DFT results

The reaction O-Ni(iPr-amd)* + H2 → O-NiH* + HiPr-amd (co-reactant's ligand exchange; following O-H* + Ni(iPr-amd)2 → O-Ni(iPr-amd)* + HiPr-amd; the grafted Ni is bonded to one O and one OH of the surface; iPr-amd = N,N'-diisopropylacetamidinato) on α-cristobalite SiO₂(101) with single silanols (one OH per surface Si) at 4.9 per nm² (periodic surface cell, 1.63 nm²) was studied in rev-vdW-DF2//r2SCAN+rVV10 (remark: r2SCAN+rVV10 missed its lab check on barriers; a spin crossing wasn't calculated; the reference surface isn't in its lowest form; the reference surface relaxed to a lower form; the saddle may be that of another motion; the surface has already gained unpaired spins), where its E_a (relative to the adsorbed state) equals 0.37 eV. The reaction Ga(CH3)2* + H* → GaCH3* + CH4(g) (elimination from an adsorbed fragment; the group's CH3 leaves with the other site's H) at the two atoms of one dimer (Ge-Ga(CH3)2 and Ge-H) on otherwise H-covered Si(001)-2×1 (2.36 nm² cell) was studied in HSE06-D3(BJ)//r2SCAN+rVV10 with a ωB97M-V cluster correction (remark: not checked against measurements), where its barrier height ΔE‡ equals 2.11 eV and its backward activation energy from the adsorbed product complex equals 1.43 eV. The etch step PF3(g) → F (on 1 Ti) + PF2 (on 1 O and 1 Ti) (PF3 breaking its P-F bond) on bare tetragonal SrTiO3(001), TiO2-ended (1.21 nm² cell) was studied in rev-vdW-DF2//r2SCAN+rVV10 (remark: not checked against measurements), where its activation energy E_a, referenced to the adsorbed state equals 0.03 eV, its E_TS relative to the separated reactants equals -0.44 eV, its reverse reaction barrier equals 1.43 eV and its largest cumulative energy rise between any state and a later one on the reaction pathway equals 0.03 eV. The etch step (*N)2(*NH)SiF + H2O(g) → (*N)(*NH)SiF(OH) + *NH (H2O breaking the Si-N back bond (to *N)) on β-Si₃N₄(0001) at surface densities of 6.0 F nm⁻² and 6.0 NH nm⁻² (supercell cross-section 1.50 nm²) was studied in HSE06-D3(BJ)//r2SCAN+rVV10 with a ωB97M-V cluster correction (remark: r2SCAN+rVV10 missed its lab check on barriers), where its forward barrier from the adsorbed state equals 1.86 eV, its E_TS (relative to separated reactants) equals 1.48 eV and its E_a,rev equals 0.75 eV. Within rev-vdW-DF2 on r2SCAN+rVV10 geometries, the reaction W-O + H2S → W-SH + H-O of one molecule with one W-O bond in amorphous WO3 (at the bond with the lowest transition state found) (remark: barely checked against measurements; a learned potential made the glass; its cells are open ones, with large voids; probably about 0.2 eV too low, to judge by coupled cluster on molecules; the search is unsure in glasses with a metal; the attacked bond doesn't fully break; includes the molecule's move from another atom, where it may react more easily) is found to have a transition-state energy above the molecule's lowest state beside the bond of 0.52 eV. Within rev-vdW-DF2//r2SCAN+rVV10, the reaction Ga(C2H5)3(g) → Ga(C2H5)2* + C2H5* (dissociative adsorption; Ga(C2H5)2 goes to the P atom and C2H5 to the In atom) at two bonded surface atoms (bare In and bare P) on clean InP(111)A-2×2 (1.80 nm² cell) (remark: r2SCAN+rVV10 missed its lab check on barriers) is found to have an E_a (relative to the adsorbed state) of 0.16 eV, a TS energy vs. separated reactants of -0.63 eV, an E_a,rev of 0.68 eV and a max(E_j − E_i) over all states i and later states j of the reaction path of 0.16 eV. Within RPBE//r2SCAN+rVV10, the etch step *Al + *NH2 + HBr(g) → *Al-Br + NH3(g) (HBr turning NH2 into NH3; once the site has reacted with 1 HBr) on F/H-terminated AlN(101̄0) (one F per surface Al, one H per surface N) (supercell cross-section 0.93 nm²) (remark: not checked against measurements; a higher saddle may lie on the way; a lower path may exist; includes the relief of any strain from the step before; the reference surface relaxed to a lower form; the saddle covers only a later part of the step) is found to have a forward barrier from the adsorbed state of 3.20 eV and an E_TS (relative to separated reactants) of 3.26 eV. Within HSE06-D3(BJ)//r2SCAN+rVV10 with a ωB97M-V cluster correction, the reaction F* + H* → HF(g) (recombinative desorption) at the two atoms of one dimer (Ge-F and Sn-H) on otherwise Cl-covered Ge(001)-2×1 (2.56 nm² cell) (remark: r2SCAN+rVV10 missed its lab check on barriers) is found to have an E_act of 1.85 eV and a backward barrier from the adsorbed products of 1.28 eV. The etch step (*Ge)2(*GeH)Ge(SH) + H2O(g) + H2O(g) → (*Ge)2Ge(OH)(SH) + *GeH2 + H2O(g) (H2O breaking the Ge-Ge dimer bond, with a second H2O as the proton's relay) on one-SH-one-H-per-dimer Ge(100)-(2×1) with all SH on the same side of the row (at the site Ge, initially S at 2.26 Å and Ge at 2.45, 2.46, 2.50 Å, surface cell of 1.28 nm²) was studied in r2SCAN+rVV10 (remark: this method missed its lab check on barriers), where its activation energy E_a, referenced to the adsorbed state equals 1.46 eV, its E_TS relative to the separated reactants equals 0.40 eV, its backward barrier from the adsorbed product state equals 0.84 eV and its overall activation barrier including product desorption (maximum energy increase from any state to a subsequent one) equals 1.46 eV. Within r2SCAN+rVV10, the reaction Ge-Ge + H2S → Ge-SH + H-Ge of one molecule with one Ge-Ge bond in amorphous GeSe (at one 2.72 Å bond picked as typical, with the attacked Ge bonded to 2 Se and 1 Ge, and the leaving Ge to 2 Se and 2 Ge at angles of 114°, 115° and 127° to the bond) (remark: barely checked against measurements; a learned potential made the glass; other bonds change too; probably about 0.2 eV too low, to judge by coupled cluster on molecules) is found to have a transition-state energy above the molecule's lowest state beside the bond of 0.29 eV. Within rev-vdW-DF2 on r2SCAN+rVV10 geometries, the reaction Si-O + H2S → Si-SH + H-O of one molecule with one Si-O bond in fluorinated silica glass (SiOF) at 7 at.% F (simulated as Si₃₆F₈O₆₈) (at the bond with the lowest TS energy found) (remark: barely checked against measurements; the glass is a bond-switching model; probably about 0.2 eV too low, to judge by coupled cluster on molecules) is found to have a transition-state energy above the molecule's lowest state beside the bond of 1.63 eV. The reaction O-H* + AlMe2(OiPr) → O-AlMe(OiPr)* + CH4 (first ligand exchange) on hydroxylated monoclinic ZrO₂ (1̄11) with terminal OH, bridging OH and H₂O densities of 2.3, 2.3 and 2.3 nm⁻² respectively (periodic surface cell, 1.33 nm²) was studied in HSE06-D3(BJ)//r2SCAN+rVV10 (remark: r2SCAN+rVV10 missed its lab check on barriers; other bonds change too), where its E_a (relative to the adsorbed state) equals 0.61 eV.